{"compound": "Si(100)(2×1) with 0.5 ML OH and 0.5 ML H paired on each dimer, with OH confined to one side of the row", "system": "Si atom (in a molecule with no bond to the surface; bonded to N and 3 C; one of 2 alike) of intact adsorbed SiMe3(NHSiMe3), coverage = 0.85/nm2", "method": "PBEsol ΔSCF on r2SCAN+rVV10 geometries", "remark": "its lab check passed, but had no case like this; the surface is metastable, as it has a lower form", "core-level Si 2p3/2 binding energy (from the vacuum level of the adsorbate-free surface, calibrated to one measured line) [eV]": 105.04, "core-level Si 2p3/2 binding-energy shift (relative to the substrate's own line) [eV]": 1.33}
{"compound": "clean (0001) surface of β-Si3N4", "system": "surface Si atom (bonded to 3 N, and to As of the adsorbate; 0.3 Å below the adsorbate-free surface's top heavy atom) beside intact adsorbed AsH3, coverage = 0.67/nm2", "method": "PBEsol ΔSCF on r2SCAN+rVV10 geometries", "remark": "its lab check passed, but had no case like this; the surface is metastable, as it has a lower form; at best metastable, as a reacted form is lower", "core-level Si 2p3/2 binding energy (from the vacuum level of the adsorbate-free surface, calibrated to one measured line) [eV]": 106.72, "core-level Si 2p3/2 binding-energy shift (relative to the substrate's own line) [eV]": -0.01}